First-principles data

DFT (LDA) run on Ga2AlPSb2 (space group P3m1), As substituting for Sb (next to 1 Al and 3 Ga), 1 in 8 finished: DOS near EF (about ±0.4 eV) = 0.053 states/eV per atom
DFT-PBEsol run on CrB (space group Cmcm), (001) surface, 14.5 Å film (remark: doubtful: differences from other cells or methods may come from unequal k-meshes, smearings or other settings) finished: largest atomic spin magnetic moment = 1.093 μ_B